First-principles data

Task: estimate the B3LYP-D4/C-PCM with no outer waters result for the uncharged aqueous species [Ta(H₂PO₂)(OH)₄(H₂O)] (octahedral, singlet, ligand bound by 1 O; ligand, in any protonation state: hypophosphite).
Answer: largest harmonic vibrational wave number ν̃ 3834 cm^-1

Task: estimate the rev-vdW-DF2 result for Ni on Al(111) in pseudomorphic registry (remark: the same calculation in r2SCAN+rVV10 missed its lab check on wetting).
Answer: ΔE per atom for adding monolayer 1 from unstrained bulk metal (< 0 for wetting) 0.12 eV, energy per atom to add ML 2, referenced to strain-free bulk metal 0.56 eV, energy per atom to add ML 3, referenced to strain-free bulk metal 0.30 eV, Δγ = (EML/sub − E_sub − N E_bulk)/A 0.27 J/m² and overlayer-to-subsurface energy difference per atom, E_sub − E_surf, for the first ML capped by one substrate layer -0.85 eV

Q: What does r2SCAN+rVV10 give for a 5-atom In cluster on hydroxylated α-Al2O3(0001), with 15.3 bridging OH per nm² (lowest flat-lying form) (remark: the flat form isn't level)?
A: The shortest intracluster In–In distance is 2.85 Å, the shortest bond length to surface O is 2.46 Å, the net Bader charge of the cluster is 0.23 e, the ms of the cluster (Hirshfeld, net) is 0.9 μB and the binding energy of the cluster to the surface, relative to the free cluster in the same frozen geometry (positive if bound) is 2.01 eV.

Q: What does rev-vdW-DF2 give for the dissociation of CH₃C* into CH₂C* and H* on N-terminated ε-TaN(10-11) (remark: the barrier may be too low, as DFT didn't follow the whole path; the saddle is mainly another motion than the bond's breaking)?
A: The stretched C-H bond length in the TS geometry (bond breaking) is 2.89 Å, the imaginary frequency of the transition state (magnitude, rigid slab) is 77 cm^-1, the transition-state net Bader charge of the adsorbate is -1.37 e and the ZPVE correction to the forward barrier height is -0.14 eV.

Task: estimate the RPBE//r2SCAN+rVV10 result for the etch step (*Si)SiF3 + HF(g) → *SiH + SiF4(g) (HF breaking the last Si-Si back bond; once the site has reacted with 2 HF) on Si0.5Ge0.5(100)-(2×1), with one H on each dimer atom (at the Si that starts bonded to F at 1.58, F at 1.59, F at 1.59 and Si at 2.33 Å, whose 2.33 Å bond breaks, 1.22 nm² cell) (remark: r2SCAN+rVV10 missed its lab check on barriers; one random arrangement of the alloy).
Answer: reaction barrier measured from the adsorbed initial state 1.54 eV and transition-state energy relative to the separated reactants 1.52 eV

Task: estimate the r2SCAN + T-matrix and Boltzmann transport result for Te on Si's site in diamond cubic Si (space group Fd-3m) (charge +2, no free-carrier scattering, 1e20 defects/cm³) (remark: this method missed its lab check on dopants that give free carriers).
Answer: κ_lat at 300 K with the defects modeled as pure mass disorder 73.3 W/m·K and κL (300 K, defect IFC perturbation only) 134 W/m·K

Q: What does GGA-PBEsol give for a random distribution of molybdenum vacancies in Al1 Mo3 (space group Pm-3n) (defect-to-lattice-site ratio 12.0:100, corresponding to 16% of the molybdenum positions)?
A: The density of states at the Fermi level is 0.68 states/(eV atom).

Task: estimate the r²SCAN result for rock salt GaN with Zn on 12.5% of the cation sites and Zr on 12.5% of the cation sites (stress-free, one quasi-random Ga36Zn6Zr6N48 cell) (remark: not checked against measurements).
Answer: cell length a 4.299 Å

Task: estimate the ωB97X-D3(BJ) result for gaseous TaO(NH2)3⁻ (doublet, anion of: triamidooxotantalum) (remark: the ion is at best metastable).
Answer: net atomic charge of tantalum in the Hirshfeld scheme 0.44 e, net atomic charge of oxygen in the Hirshfeld scheme -0.56 e, lowest Hirshfeld charge on a single amido ligand -0.32 e, max q_Hirshfeld(NH2 ligand) -0.25 e, Hirshfeld spin density on Ta 0.80 and Hirshfeld spin density on O 0.01

Task: estimate the r2SCAN with a full core hole result for an O atom (neighbours Zn at 1.89 Å (which has 4 O), In at 2.06 Å (5 O), In at 2.14 Å (5 O), In at 2.52 Å (6 O); 3.4 Å from the defect) at an O vacancy (charge 0; the missing O was bonded to 2 In, 1 Ga and 1 Zn; nearest metals In at 1.5 Å, In at 1.7 Å, Ga at 2.3 Å, Zn at 2.9 Å and Ga at 3.4 Å) in amorphous indium gallium zinc oxide with an atomic ratio of In:Ga:Zn = 3:1:2 (spectral broadening 1 eV, measured ZnO peak used as the energy calibration standard) (remark: not checked against measurements; a learned potential made the glass; includes a lasting rearrangement of the glass).
Answer: X-ray absorption cross-section σ at O K-edge peak 1 of 4 0.91 Mb, absolute height of the 2nd of 4 peaks in the oxygen K-edge absorption spectrum 0.77 Mb, O K-edge absorption cross section at the 3rd of 4 peaks 0.59 Mb and σ_peak (O K-edge, peak 4 of 4) 0.49 Mb

Q: What does ωB97M-V//ωB97X-D3(BJ) give for the silylation channel of the gas-phase CuCl + SiH₂Cl₂ reaction leading to Cu(SiHCl₂) + HCl?
A: The Eckart tunneling coefficient of the highest-lying transition state at 100 °C is 1.9, the Eckart tunneling coefficient of the highest-lying transition state at 200 °C is 1.5, the Eckart tunneling coefficient of the highest-lying transition state at 300 °C is 1.3 and the Eckart tunneling coefficient of the highest-lying transition state at 400 °C is 1.2.

Q: What does harmonic transition-state theory on rev-vdW-DF2 give for the reaction Si3H8* + I* → SiH3SiH2SiH2* + HI* on Si-terminated Mo3Si(110) (remark: this method missed its lab check on barriers; an adsorbate has partly split)?
A: The log10 kb (s⁻¹ per site, unit coverages) at 300 °C is 10.0.